r2SCAN with HSE06 band edges gives crystalline Nb3MoN4 on top of a-HfO2, with 2 interfacial O atoms per nm² (remark: a learned potential made the glass; doubtful) a hole barrier of 3.609 eV.
r2SCAN+rVV10 gives cubic ScAl3 (110) on top of cubic BAs (110) a shortest distance across of 2.18 Å and an interface dipole of -1.40 eV.
r2SCAN+rVV10 predicts that orthorhombic CaZrO3 (100) on top of single-layer WS2 (remark: an idealized interface; this method failed its lab check) has an inverse interface capacitance with frozen ions of 8.2 m²/F and an added equivalent oxide thickness with frozen ions of 2.8 Å.
r2SCAN+rVV10 gives hexagonal Pd2Si (10-10) on top of hexagonal GaS (0001) a shortest distance across of 2.42 Å and an interface dipole of 0.59 eV.
r2SCAN+rVV10 gives Pm-3m LaPb3(110) on F-43m GaP(110) (remark: this method failed a lab check: work of separation) a work of separation of 1.06 J/m².
HSE06+SOC predicts that the interface of InP with In0.75Ga0.25As0.875P0.125, pseudomorphic on InP(001) has an electron barrier from the first layer into the second of -0.372 eV, a hole barrier from the first layer into the second of -0.447 eV, a computed first layer's gap of 1.384 eV and a computed second layer's gap of 0.565 eV.
r2SCAN+rVV10 with HSE06 band edges predicts that rhombohedral BaTiF6 (01-12) deposited on orthorhombic CrSBr (001) has a valence offset (film less substrate) of -3.33 eV and a conduction offset (film less substrate) of 1.58 eV.
HSE06 gives C49-TiSi2(010)/Si(001):Ga_Si, interface site (impurity sheet density 1.69×10¹⁴ cm⁻²) (remark: a nearly equal site gives another shift; the contact is strongly strained; an idealized interface; the same calculation in r2SCAN failed its lab check) a segregation energy (from the interior of Si) of -1.17 eV, a segregation energy (from the interior of C49-TiSi2) of -0.42 eV and a partition energy (inside C49-TiSi2 less inside Si) of -0.75 eV.
r2SCAN+rVV10 predicts that cubic SrHg (110) on top of orthorhombic V3B4 (110) has a work of separation of 2.17 J/m², a shortest distance across of 2.37 Å and a contact potential of -1.94 eV.
a dielectric-dependent hybrid+SOC predicts that the interface of β-AlInxGa1−xO3 (x = 0.25) with β-AlGaO3, pseudomorphic on β-AlIn0.25Ga0.75O3(010) (remark: this method failed a lab check: barrier for holes) has a hole barrier from the first layer into the second of -0.066 eV.
r2SCAN predicts that the Ru(Pb) alloy at 400 K has a free energy of segregation to grain boundaries of -1.007 eV, a segregation energy at the deepest site of -1.363 eV and a volume added per dissolved atom of 8.370 Å³.
HSE06 with r2SCAN's spin-orbit shift gives GeSe on SnS2 (remark: unreliable, as it has next to no gap) a computed lower sheet's gap of 2.457 eV and a computed upper sheet's gap of 1.819 eV.